Na₆CS (Pmmm)
functional: PET-MAD-S 1.6 (machine-learned potential)
remark: without LO-TO splitting
maximum zone-center phonon frequency (no LO-TO splitting): 344 cm^-1